First-principles data

Formula & Space group & System & Functional & Remark & Fermi-contact hyperfine coupling a for silicon-29 [MHz] & Silicon-29 dipolar hyperfine coupling constant (A∥ − A$_{iso}$)/2 [MHz] \\
\hline
diamond cubic Si & Fd-3m & Ge on Si's site next to interstitial C, charge -1, spin 1/2, about Cs symmetry, nucleus: Si with 1 C at 1.76 Å and 2 Si at 2.28 Å, with the most spin & HSE06 & the isotropic part lacks core polarization & -125 & -42.4 \\